DFT results

formula & case & functional & remark & result \\
\hline
polar o-phase (Pca21) ZrO$_{2}$ (001) film with 8 layers of metal ions and vacuum on both sides & polar axis ∥ c, 2 (O → 2 F)/27 Å² on each face, +/− faces defined by as-cut P & r2SCAN+rVV10 & not checked against measurements; the film left that phase as it relaxed, and what it became depends on the search & interlayer spacing between cation layers 1 and 2 (numbered from the positively polarized surface) 2.824 angstrom; interlayer spacing between cation layers 2 and 3 (numbered from the positively polarized surface) 2.343 angstrom; interlayer spacing between cation layers 3 and 4 (numbered from the positively polarized surface) 2.826 angstrom; interlayer spacing between cation layers 4 and 5 (numbered from the positively polarized surface) 2.338 angstrom; interlayer spacing between cation layers 5 and 6 (numbered from the positively polarized surface) 2.824 angstrom; interlayer spacing between cation layers 6 and 7 (numbered from the positively polarized surface) 2.342 angstrom \\
a free-standing (111) film of 5 cation layers cut from polar orthorhombic (Pca21) HfO2 & polar axis c, with 2 H2O taken up on each face per 45 Å² cell & r2SCAN+rVV10 & not checked against measurements & interlayer spacing between cation layers 1 and 2 (numbered from the positively polarized surface) 3.003 angstrom; interlayer spacing between cation layers 2 and 3 (numbered from the positively polarized surface) 2.967 angstrom; interlayer spacing between cation layers 3 and 4 (numbered from the positively polarized surface) 2.965 angstrom; interlayer spacing between cation layers 4 and 5 (numbered from the positively polarized surface) 2.966 angstrom \\
free-standing (101) slab of tetragonal (P42/nmc) Hf$_{0.5}$Zr$_{0.5}$O$_{2}$ with 6 cation layers & pristine surface, alternating planes of hafnium and zirconium, indexed using lattice parameters 3.6, 3.6 and 5.2 Å & r2SCAN+rVV10 & not checked against measurements & cation interlayer distance d_1,2, counted from the surface and averaged over the two sides of the slab 2.890 angstrom; cation interlayer distance d_2,3, counted from the surface and averaged over the two sides of the slab 2.938 angstrom; cation interlayer distance d_3,4, counted from the surface and averaged over the two sides of the slab 2.939 angstrom \\